HfZrSeS3O2, 2D form, both in-plane lattice constants changed by +1% by LDA => conduction-band effective mass 0.77 mₑ